First-principles data

r²SCAN+rVV10 with HSE06 band edges predicts that F-43m ZnTe(110) on P42/mnm MgF2(110) has an Ev(ZnTe) - Ev(MgF₂) of 6.24 eV and an Ec(ZnTe) - Ec(MgF₂) of -1.36 eV.